orthorhombic InGaAlSb3(100) surface in No. 44, film thickness 11.1 Å
functional: HSE06@PBE
electron affinity χ: 3.8 eV